When the W–vacancy complex (WHf–VO) in HfZrO4 [Pc] (polar orthorhombic phase, Hf and Zr in alternate (001) planes, charge 0, spin 1, on the O site with 2 Hf and 2 Zr at a mean 2.19 Å, about C1 symmetry, nucleus: Hf with 6 O at 2.01 to 2.22 Å, 3.52 Å from the atom with the most spin) is calculated with DD-PBE0 on HSE06 geometries, the net spin on the atom (in its Voronoi cell) is -0.018 electrons.
We ran PBEsol on HSE06 geometries on the C–Zr complex (CO–ZrHf) in HfO2 [Pca2_1] (charge +1, spin 1/2, on the O site with 4 Hf at a mean 2.18 Å, about C1 symmetry, nucleus: Hf with 7 O at 2.03 to 2.25 Å, 4.51 Å from the atom with the most spin) (remark: the electron may be partly the host's own) and found that its net spin on the atom (in its Voronoi cell) is 0.006 electrons.
We ran PBEsol on HSE06 geometries on an Os substitutional on Si (OsSi) in beta-Si3N4 [P6_3/m] (charge -1, spin 1/2, about Cs symmetry, nucleus: Si with 4 N at 1.67 to 1.73 Å, 3.15 Å from the atom with the most spin) and found that its net spin on the atom (in its Voronoi cell) is 0.008 electrons.
When the C–Mg complex (CAl–MgAl) in α-Al2O3 [R-3c] (charge +2, spin 1, about C1 symmetry, nucleus: Mg with 6 O at 1.94 to 2.25 Å, part of the defect, 1.97 Å from the atom with the most spin) is calculated with r2SCAN on HSE06 geometries, the net spin on the atom (in its Voronoi cell) is -0.002 electrons.
We ran HSE06 on P on Si's site next to a vacancy of C in 3C-SiC [F-43m] (3C polytype, charge 0, spin 1/2, about Cs symmetry, nucleus: Si with 3 C at 1.87 to 1.89 Å, with the most spin) and found that its net spin on the atom (in its Voronoi cell) is 0.339 electrons, its net s spin on the atom (in its PAW sphere) is 0.040 electrons, its net p spin on the atom (in its PAW sphere) is 0.129 electrons and its net d spin on the atom (in its PAW sphere) is 0.002 electrons.
We ran r2SCAN on HSE06 geometries on the Be–O complex (BeC–OC) in cubic diamond (C) (charge +1, spin 1/2, about Cs symmetry, nucleus: C with 3 C at 1.50 to 1.53 Å and 1 Be at 1.63 Å, 2.71 Å from the atom with the most spin, mean of 2 alike) and found that its net spin on the atom (in its Voronoi cell) is 0.058 electrons.
We ran PBEsol on HSE06 geometries on the Te–Zn complex (TeSi–ZnSi) in diamond cubic Si [Fd-3m] (charge +1, spin 1/2, about Cs symmetry, nucleus: Zn with 3 Si at 2.32 to 2.39 Å and 1 Te at 2.69 Å, part of the defect, 2.39 Å from the atom with the most spin) (remark: probably depends on the cell's size) and found that its net spin on the atom (in its Voronoi cell) is 0.071 electrons.
When the Al–Nb complex (AlSn–NbSn) in rutile SnO2 (charge +1, spin 1/2, about Cs symmetry, nucleus: Sn with 6 O at 2.05 to 2.10 Å, 4.63 Å from the atom with the most spin, mean of 2 alike) is calculated with PBEsol on HSE06 geometries, the net spin on the atom (in its Voronoi cell) is -0.001 electrons.
When the Si–O complex (Si_La–O_i) in hexagonal La2O3 [P-3m1] (charge +2, spin 1/2, about Cs symmetry, nucleus: La with 7 O at 2.31 to 2.73 Å, 3.3 Å from the atom with the most spin, mean of 2 alike) is calculated with r2SCAN on HSE06 geometries, the net spin on the atom (in its Voronoi cell) is 0.001 electrons.
We ran PBEsol on HSE06 geometries on the Si–vacancy complex (SiIn–VP) in zinc-blende InP [F-43m] (charge +1, spin 1/2, about Cs symmetry, nucleus: P with 4 In at 2.55 to 2.57 Å, 6.28 Å from the atom with the most spin, mean of 2 alike) and found that its net spin on the atom (in its Voronoi cell) is 0.020 electrons.
We ran PBEsol on HSE06 geometries on the Nb–vacancy complex (NbZr–VO) in m-ZrO2 (charge -1, spin 1, on the O site with 4 Zr at a mean 2.21 Å, about C1 symmetry, nucleus: Nb with 6 O at 2.12 to 2.27 Å, part of the defect and with the most spin) and found that its net spin on the atom (in its Voronoi cell) is 1.225 electrons.
We ran DD-PBE0 on HSE06 geometries on the Zr–Cu complex (Zr_Si–Cu_i) in quartz (SiO2) [P3_221] (charge +2, spin 1/2, about C1 symmetry, nucleus: Si with 4 O at 1.59 to 1.66 Å, 2.82 Å from the atom with the most spin) and found that its net spin on the atom (in its Voronoi cell) is 0.001 electrons.
When a Hf substitutional on Ga (HfGa) in zinc-blende GaP [F-43m] (charge -1, spin 1, about C3v symmetry, nucleus: Ga with 4 P at 2.34 to 2.37 Å, 3.91 Å from the atom with the most spin, mean of 3 alike) is calculated with HSE06, the net spin on the atom (in its Voronoi cell) is 0.024 electrons, the net s spin on the atom (in its PAW sphere) is 0.016 electrons, the net p spin on the atom (in its PAW sphere) is 0.007 electrons and the net d spin on the atom (in its PAW sphere) is 0.001 electrons.
When a vacancy of Ge next to interstitial H in diamond-cubic Ge [Fd-3m] (at the measured lattice, charge -2, spin 1/2, about Cs symmetry, nucleus: Ge with 3 Ge at 2.47 to 2.54 Å and 1 H at 2.64 Å, with the most spin, mean of 2 alike) is calculated with DD-PBE0 on HSE06 geometries (remark: probably depends on the cell's size; sensitive to the k-mesh), the net spin on the atom (in its Voronoi cell) is 0.127 electrons.
When Fe on Y's site in cubic Y2O3 [Ia-3] (charge +2, spin 3/2, on the Y site with 6 O at a mean 2.28 Å, about S6 symmetry, nucleus: Fe with 6 O at 1.94 Å, part of the defect and with the most spin) is calculated with HSE06, the net spin on the atom (in its Voronoi cell) is 3.297 electrons, the net s spin on the atom (in its PAW sphere) is 0.023 electrons, the net p spin on the atom (in its PAW sphere) is 0.037 electrons and the net d spin on the atom (in its PAW sphere) is 3.216 electrons.
When Pd on Al's site in wurtzite AlN [P63mc] (charge -1, spin 1, about Cs symmetry, nucleus: Pd with 4 N at 2.13 to 2.16 Å, part of the defect and with the most spin) is calculated with PBEsol on HSE06 geometries, the net spin on the atom (in its Voronoi cell) is 0.996 electrons.